Simulation summary

gaseous PH2(NHMe), name: (methylamino)phosphine by ωB97X-D3(BJ) => smallest phosphorus–hydrogen internuclear separation (central atom to ligand) 1.418 Å, center-to-ligand d_max(P–H) 1.429 Å, r(P-N) 1.696 Å, bond angle ∠(H–P–H) 93 °, smallest H–P–N valence angle 99 °, largest ∠H–P–N 102 °